First-principles data

We ran rev-vdW-DF2 with spin-orbit coupling on a bilayer heterojunction with a BN top layer and a polar CuInP$_2$Se$_6$ bottom layer ((√7×√7)R19° on (1×1), polar layer strained to fit, with BN on its Cu-bearing face and its dipole pointing toward that face) (remark: not checked against measurements) and found that its valence band offset (BN's edge minus the polar layer's) is -0.432 eV and its valence band edge of BN relative to the vacuum below the polar layer is -6.492 eV. When Ag at the Σ19 (116)[1$\bar{1}$0] symmetric tilt grain boundary in bcc Mo (1 solute atom per 0.61 nm²) is calculated with PBEsol (remark: only its sign in r2SCAN was checked against measurements), the Rice-Wang change in the work of separation per solute atom (negative if embrittling) (solute left where the cleavage finds it) is -0.69 eV.